formula & space group & system & functional & remark & result \\
\hline
rocksalt SrS & - & neutral interstitial hydrogen (Hᵢ), supercell size: 32 atoms & HSE06 & - & theoretical electronic gap between occupied and empty levels 1.713 eV; total spin magnetic moment of the cell 1 μ_B; largest local magnetic moment (spin contribution) 0.254 μ_B \\
trigonal BaSrAg₂Sb₂ & P3̄m1 & antimony-site tin (Sn_Sb), 1 out of 8 & PBEsol & - & theoretical electronic gap between occupied and empty levels 0.000 eV \\
monoclinic In₂GaAl₃N₆ & Pm & neutral indium vacancy defect (Vac_In) (site 2 of 2), supercell size: 24 atoms & B3PW91 & - & theoretical electronic gap between occupied and empty levels 1.175 eV; total spin magnetic moment of the cell 3 μ_B; largest local magnetic moment (spin contribution) 0.576 μ_B \\
triclinic Sr₂AlGeAs & P1̄ & neutral antisite germanium on the aluminum sublattice (Ge_Al), supercell size: 30 atoms & r2SCAN+D3(BJ)-ATM & - & theoretical electronic gap between occupied and empty levels 0.000 eV \\
trigonal HfSn₂Pt₂S₁₀ & P3m1 & tin-site antimony (Sb_Sn) (site 1 of 2), 1 out of 6 & rVV10 & - & theoretical electronic gap between occupied and empty levels 0.000 eV \\
stannite Cu₂HgGeS₄ & I4̄2m & copper-site rhenium (Re_Cu), 1 out of 8 & PBEsol & doubtful: the moment doesn't fit the electron count, so bands are partly filled on this k-mesh & theoretical electronic gap between occupied and empty levels 0.000 eV \\
rhombohedral KAgF₆ & R3̄m & silver-site mercury (Hg_Ag), 1 out of 4 & r2SCAN & - & theoretical electronic gap between occupied and empty levels 0.000 eV \\
cubic Ca₃SiO & Pm3̄m & silicon-site arsenic (As_Si), 1 out of 7 & PBEsol & - & theoretical electronic gap between occupied and empty levels 0.000 eV \\
triclinic In₇P₂Sb₅ & P1 & neutral indium vacancy defect (Vac_In) (site 2 of 7), supercell size: 28 atoms & LDA & - & theoretical electronic gap between occupied and empty levels 0.000 eV \\
stannite-type Cu₂CdGeTe₄ & - & cadmium-site yttrium (Y_Cd), 1 out of 4 & HSE06 & - & theoretical electronic gap between occupied and empty levels 0.000 eV \\
rocksalt MgSe & Fm3̄m & magnesium-site vanadium, 1 out of 16 & PBEsol+SOC & - & theoretical electronic gap between occupied and empty levels 0.564 eV \\
monoclinic RbLiZnO₂ & C2/m & zinc-site gold (Au_Zn), 1 out of 6 & HSE06 & - & theoretical electronic gap between occupied and empty levels 1.736 eV; total spin magnetic moment of the cell 1 μ_B; largest local magnetic moment (spin contribution) 0.361 μ_B \\
In2Al2AsSb3 & Cm & neutral As-on-In antisite (site 1 of 4), 48-atom cell & r2SCAN & - & theoretical electronic gap between occupied and empty levels 0.094 eV \\
Sc4Al3N7 & R3m & C substituting for N (site 2 of 7), 14.3% C & r2SCAN+rVV10 & - & theoretical electronic gap between occupied and empty levels 0.000 eV \\
tetragonal ScSbTe & I4/mmm & tellurium-site selenium (Se_Te), 1 out of 10 & HSE06 & - & theoretical electronic gap between occupied and empty levels 0.000 eV \\
monoclinic BaBiBO₄ & C2/m & neutral bismuth vacancy defect (Vac_Bi), supercell size: 42 atoms & DSH & - & theoretical electronic gap between occupied and empty levels 3.263 eV; total spin magnetic moment of the cell 1 μ_B; largest local magnetic moment (spin contribution) 0.565 μ_B \\
chalcopyrite MgSiP2 & I-42d & Re substituting for Mg, 25% Re & PBEsol & - & theoretical electronic gap between occupied and empty levels 0.000 eV \\
rhombohedral Ga₃AlAs₄ & R3m & neutral arsenic vacancy defect (Vac_As) (site 7 of 8), supercell size: 48 atoms & HSE06 & - & theoretical electronic gap between occupied and empty levels 0.000 eV \\
triclinic In₄Ga₂As₃Sb₃ & P1 & gallium-site cadmium (Cd_Ga) (next to 1 As and 3 Sb), 1 out of 6 & HSE06 & - & theoretical electronic gap between occupied and empty levels 0.000 eV \\
trigonal GaB₂P₃ & P3m1 & gallium-site zinc (Zn_Ga) (site 1 of 2), 1 out of 8 & HSE06 & - & theoretical electronic gap between occupied and empty levels 0.000 eV \\
Mg2Si & Fm-3m & Mo substituting for Mg, 1 in 16 & HSE03 & doubtful: the moment doesn't fit the electron count, so bands are partly filled on this k-mesh & theoretical electronic gap between occupied and empty levels 0.000 eV; total spin magnetic moment of the cell 2.74 μ_B; largest local magnetic moment (spin contribution) 1.812 μ_B \\
tetragonal CsZn₄As₃ & P4/mmm & cesium-site radium (Ra_Cs), 1 out of 4 & HSE06 & - & theoretical electronic gap between occupied and empty levels 0.000 eV \\
monoclinic Sr₃Al₂As₄ & C2/c & aluminum-site lead (Pb_Al), 1 out of 8 & DD-r2SCANH & - & theoretical electronic gap between occupied and empty levels 0.630 eV; total spin magnetic moment of the cell 1 μ_B; largest local magnetic moment (spin contribution) 0.113 μ_B \\
Mg2RhBiO6 & R3 & Co substituting for Rh, 1 in 4 & r2SCANh & - & theoretical electronic gap between occupied and empty levels 1.356 eV \\